rev-vdW-DF2 run on amorphous SiO₂ surface carrying 4.1 × 10¹⁴ OH/cm², band of the bend of OH bonded to Si (the lower in wavenumber of 2 such; 2 modes per cell) at the reacting site after the step O-H* + SiMe3(NEt2) → O-SiMe2(NEt2)* + CH4, cell area 1.5 nm² (remark: such values missed their lab check in r2SCAN+rVV10; one small patch, and a learned potential made the glass; the product may have lower forms) finished: ω_harm (intensity-weighted mean) = 1065 1/cm
HSE06 at r2SCAN's lattice run on hexagonal lanthanum sesquioxide, Al-vacancy pair (Al_La–V_O), charge -1, at a 4-fold site of O, C1 but nearly Cs symmetry, local vibrational mode: the 2nd highest of 2, mainly a stretch of O-Al (remark: its lab check passed, but had no case like this; may lie within the host's longitudinal optical band) finished: ω_harm = 574 1/cm
HSE06 at r2SCAN's lattice run on zinc-blende GaAs [F-43m], As on Ga's site next to C on As's site, charge +1, C3v symmetry, local vibrational mode: the highest of 2, 2-fold degenerate finished: vibrational wavenumber in the harmonic approximation using a cell with 64 sites and a single k point = 536 1/cm
RPBE at r2SCAN's lattice run on 3C-gallium monophosphide, N-vacancy pair (N_P–V_P), charge +1, C1 symmetry, local vibrational mode: the 3rd highest of 3 finished: vibrational wavenumber in the harmonic approximation using a cell with 64 sites and a single k point = 419 1/cm
RPBE run on 2H-tungsten(IV) selenide [P6₃/mmc, No. 194], vacancy-H pair (V_Se–Hᵢ), 2H polytype, at the measured lattice, charge 0, Cs symmetry, local vibrational mode: the highest of 3 finished: ω_harm = 1178 1/cm
PBEsol run on aminated monoclinic HfO2(001), with 3.8 bridging NH2 and 3.8 bridging OH per nm², band of the bend of NH bonded to two Hf and Mo (the higher in wavenumber of 2 such; one mode per cell) at the reacting site after the step N-H* + MoO2Cl2 → N-MoO2Cl* + HCl, 1.1 nm² cell (remark: such values missed their lab check in r2SCAN+rVV10; the product may have lower forms) finished: harmonic vibrational wavenumber ν̃ = 830 1/cm
PBEsol at r2SCAN's lattice run on monoclinic zirconium(IV) oxide [P2₁/c, No. 14], N-Y pair (N_O–Y_Zr), charge +1, at a 3-fold site of O, C1 symmetry, local vibrational mode: the only one, mainly a stretch of O-N (remark: its lab check passed, but had no case like this) finished: ω_harm = 1005 1/cm
RPBE at r2SCAN's lattice run on theta-Al2O3 [C2/m], interstitial H, charge +1, Cs symmetry, local vibrational mode: the 2nd highest of 2, a bend or wag of H across its bond to O finished: ω_harm = 1059 1/cm